[DFT (r2SCAN)] Sr3Ag9Al2 (space group Immm): intensity reflection coefficient at 450 nm = 72 %, intensity reflection coefficient at 550 nm = 75 %, intensity reflection coefficient at 633 nm = 74 %, intensity reflection coefficient at 650 nm = 74 %
[DFT (r2SCAN)] orthorhombic PtPdB (space group Fdd2): 4d-projected local density of states at the Fermi level per eV per palladium atom = 0.23, 5d-projected local density of states at the Fermi level per eV per platinum atom = 0.22, 2p-projected local density of states at the Fermi level per eV per boron atom = 0.21
[DFT (r2SCAN)] monoclinic RhBa3C4 (space group C2/m): K0 = 46 GPa
[DFT (r2SCAN)] orthorhombic Pd2Mg9Ca3 (space group Immm): unscreened plasma energy of the conduction electrons = 4.94 eV, smallest principal Drude plasma energy ħω_p = 4.87 eV, energy of the lowest plasmon mode = 10.47 eV, Q_LSP (−ε′/ε″) at 633 nm = 2.1, fraction of incident sunlight absorbed by an opaque specimen = 19 %, visible transmittance T_vis at a film thickness of 10 nm = 45 %
[r2SCAN+rVV10] monoclinic La4GeP2S (space group P2/m): magnitude of the S quadrupole coupling constant = 1.72 MHz, position of the highest-frequency peak in the sulfur NQR spectrum = 0.865 MHz
[r2SCAN+rVV10] monoclinic Tm2HoCs3Se6 (space group C2/m): first-neighbor distance r(Tm–Se) = 2.84 Å, first-neighbor distance r(Ho–Se) = 2.86 Å, first-neighbor distance r(Cs–Se) = 3.54 Å
[DFT (r2SCAN)] orthorhombic PdCaCsF6 (space group Imma): effective mass of electrons along the crystallographic c axis = 2.8 mₑ, me* along a = 4.8 mₑ, me* along b = 9.1 mₑ
[DFT (r2SCAN)] Ca2PtB10 (space group Pbam): volume = 10.5 Å³ per atom
[DFT (r2SCAN)] orthorhombic Pd4Ba3As4 (space group Pmmm): volume = 23.6 Å³ per atom
[r2SCAN+rVV10 shifted to the HSE06 gap] orthorhombic Ag(NH3)2F·2NH3 (space group Pnna): static refractive index n(0) = 1.61, high-frequency dielectric constant = 2.58, refractive index at 589 nm = 1.63, double refraction at long wavelengths = 0.058, birefringence at a wavelength of 589 nm = 0.073, constringence = 37
[r2SCAN shifted to the HSE06 gap] monoclinic Gd3ONSe2 (space group C2/m): n (λ = 589 nm, E at 35° to c) = 2.57, real part of the refractive index at 589 nm with the electric field 42° off the a axis = 2.63, refractive index along the b axis at 589 nm = 2.64
[DFT (r2SCAN)] orthorhombic AlAu4Ti (space group Cmmm): unscreened plasma energy of the conduction electrons = 3.53 eV, smallest principal Drude plasma energy ħω_p = 3.06 eV, energy of the lowest plasmon mode = 11.23 eV, fraction of incident sunlight absorbed by an opaque specimen = 47 %, visible transmittance T_vis at a film thickness of 10 nm = 22 %, spectral width of the hyperbolic regime = 0.00 eV
[DFT (r2SCAN)] tetragonal Ga4Mg (space group I4/mmm): L* value = 89, CIELAB a* = -3, b* (CIELAB color) = -1, CIE 1976 a,b chroma = 3
[DFT (r2SCAN)] MgFe3B2 (space group P6422): B–B nearest-neighbor distance = 1.79 Å, first-neighbor distance r(Fe–B) = 2.06 Å, first-neighbor distance r(Mg–B) = 2.63 Å
[DFT (r2SCAN)] rhombohedral ZnTlF6 (space group R-3): total DOS at the Fermi energy calculated with SOC = 0.34 per eV per atom
[DFT (r2SCAN)] tetragonal TbNaF4 (space group I41/amd): electron effective mass m* = 0.56 mₑ
[DFT (r2SCAN)] cubic Fe5V3 (space group Im-3m): N(EF) = 0.67 per eV per atom
[r2SCAN shifted to the HSE06 gap] monoclinic BeMgLiH5 (space group C2/c): static refractive index n(0) = 1.76, high-frequency dielectric constant = 3.10, refractive index at 589 nm = 1.80, double refraction at long wavelengths = 0.018, birefringence at a wavelength of 589 nm = 0.020, constringence = 29
[DFT (r2SCAN)] tetragonal Pt6MnNb (space group P4/mmm): magnetic moment per atom = 0.62 μB per atom
[DFT (r2SCAN)] tetragonal AgCu3Ti8 (space group P4/mmm): K0 = 130 GPa
[DFT (r2SCAN)] monoclinic Pd8SbTe2 (space group C2/m): unscreened plasma energy of the conduction electrons = 3.60 eV, smallest principal Drude plasma energy ħω_p = 2.93 eV, energy of the lowest plasmon mode = 13.47 eV, Q_LSP (−ε′/ε″) at 633 nm = 0.28, fraction of incident sunlight absorbed by an opaque specimen = 38 %, visible transmittance T_vis at a film thickness of 10 nm = 28 %
[DFT (r2SCAN)] MgAg2Sn (space group P4/mmm): elastic stiffness constant C11 = 75.2 GPa, elastic stiffness constant C12 = 65.9 GPa, elastic stiffness constant C13 = 68.5 GPa, elastic stiffness constant C33 = 101 GPa, elastic stiffness constant C44 = 38.7 GPa, elastic stiffness constant C66 = 14.8 GPa
[DFT (r2SCAN)] orthorhombic AuLa (space group Pnma): total DOS at the Fermi energy calculated with SOC = 0.66 per eV per atom
[r2SCAN+rVV10] rhombohedral NpGa2InCl6 (space group R3): electron effective mass mn* (density of states) = 15 mₑ, 300 K effective density of conduction-band states NC = 1.5e+21 cm^-3, E(next same-spin CB) − E(lowest CB) = 0.07 eV, opposite-spin CB edge relative to the overall CB minimum = 0.42 eV, hole effective mass = 25 mₑ, m*_DOS,h = 9.7 mₑ